Simulation summary

gas-phase reaction Fe(OAc)3 → Fe(OAc)2 + OAc
functional: CCSD(T)//PBE0-D3(BJ)
remark: not checked against measurements; the program warned about an electronic state
bond dissociation enthalpy at 298 K: 316.8 kJ mol⁻¹